Calculated properties

Crystal, Space group, Method, Formation energy from the elements [eV/atom], observed
Rb3UTe4, P2/c, r²SCAN+rVV10, -1.14, -
KVO3, Pbcm, r2SCAN, -2.54, formation enthalpy = -1170 kJ/mol (orthorhombic)